H/Ge(100)-(2×1) with H-Ge-Ge-H dimers, etch step (*Ge)GeCl3 → *GeCl + GeCl2(g) (GeCl2 leaving; once the site has reacted with 2 HCl), A_cell = 1.28 nm² by HSE06-D3(BJ)//r²SCAN+rVV10 with a ωB97M-V cluster correction (remark: not checked against measurements; may include the relief of strain in an etched pit) => ΔE_r with products still adsorbed 0.50 eV
bare C-type (bixbyite) In2O3(111), etch step *OH + *OH → *O + H2O(g) (H2O forming from OH and a neighbouring OH; once the site has reacted with 2 HBr), A_cell = 1.78 nm² by HSE06-D3(BJ)//r²SCAN+rVV10 (remark: not checked against measurements; the initial surface may have a lower form) => reaction energy E_rxn with the separated products as the final state 2.65 eV
*CCCH2O + *O → *CCCHO + *OH on Ir(100) by RPBE//rev-vdW-DF2 (remark: not checked against measurements) => reaction energy at infinite separation of the adsorbed species -0.34 eV
GeS2 glass, reaction Ge-S + H2S → Ge-SH + H-S of one molecule with one Ge-S bond, one site chosen for a low-lying TS, d(Ge–S) = 2.14 Å, ∠Ge–S–Ge = 100°, 3 S on the attacked Ge, 2 Ge on the leaving S by r²SCAN on r²SCAN+rVV10 geometries (remark: the same calculation in r2SCAN+rVV10 missed its lab check on reaction energies; a learned potential made the glass; the attacked bond doesn't fully break) => product-state energy with the free molecule plus empty glass as the zero of energy (negative = more stable) -0.61 eV
reaction of adsorbed Cp with adsorbed atomic O to form adsorbed cyclo[CCHCHCHCH] and adsorbed OH on Rh(100) by optB88-vdW//rev-vdW-DF2 (remark: not checked against measurements) => reaction energy at infinite separation of the adsorbed species 0.79 eV
cyclo[CH2CH2CH2CH2CH2CH2CH2CH]* → cyclo[CH2CH2CH2CH2CH2CH2CHCH]* + H* on Al/Cu-terminated θ-CuAl2(101) by optB88-vdW//rev-vdW-DF2 (remark: not checked against measurements) => reaction energy at infinite separation of the adsorbed species 0.53 eV
otherwise clean Si(001)-2×1, strained by −1.5% in its plane, reaction SiH2Cl* → SiHCl* + H* (decomposition of an adsorbed fragment; the group's H moves to a surface Si atom that is three or more bonds from its site, and its Si atom bonds to a surface Si atom that is two bonds from its site) at the two atoms of one dimer (Si-SiH2Cl and Si-Cl), 2.29 nm² cell by RPBE//r²SCAN+rVV10 (remark: not checked against measurements; a bare dimer is flat rather than buckled in some state; the reference surface relaxed to a lower form) => energy change of the reaction -0.14 eV, reaction energy to the product at the most stable site found -0.83 eV
reaction (MeCp)* → cyclo[C(CH2)CHCHCHCH]* + H* on Si-terminated ZrSi2(021) (axes c < a < b) by RPBE//rev-vdW-DF2 (remark: not checked against measurements) => reaction energy at infinite separation of the adsorbed species -0.27 eV
a-Si:H with 10 at.% H (H12Si108 model), reaction Si-H + HBr → Si-Br + H2 of one molecule with one Si-H bond, a single Si–H bond, 1.5 Å, chosen for a low product, whose attacked Si has 1 H and 3 Si nearest neighbours and whose leaving H has 1 Si by r²SCAN+rVV10 (remark: this method missed its lab check on reaction energies; a learned potential made the glass; some cells of the glass have a lower form) => energy change on reaction (starting from the free gas and the empty glass, by-product lost to the gas phase, negative if energetically favoured) -0.99 eV
α-cristobalite SiO2(101) with 4.9 single silanols per nm², reaction O-Zr(NMe2)3* + OH → O-Zr(NMe2)2(NMeCH2)* + H2O (hydrogen abstraction by a radical; following O-H* + Zr(NMe2)4 → O-Zr(NMe2)3* + HNMe2; the grafted Zr is bonded to one O and one OH of the surface), 1.63 nm² cell by HSE06-D3(BJ)//r²SCAN+rVV10 (remark: not checked against measurements; the starting surface has a lower form) => E_rxn (separated products vs. separated reactants) -1.32 eV, reaction energy from separated reactants to adsorbed products, before desorption -1.53 eV, ΔE_des of the gaseous product 0.21 eV
CH2N(ads) → HCN(ads) + H(ads) on RuAl(110) with mixed Al/Ru termination by r²SCAN+rVV10//rev-vdW-DF2 (remark: not checked against measurements; the slab's lower magnetic state isn't used) => reaction energy at infinite separation of the adsorbed species -0.47 eV
the reaction Pt(C2H5)F5* + H* → PtF5* + C2H6* on Pt(111) by rev-vdW-DF2 (remark: this method puts whole depositions too far uphill) => reaction energy at infinite separation of the adsorbed species 0.35 eV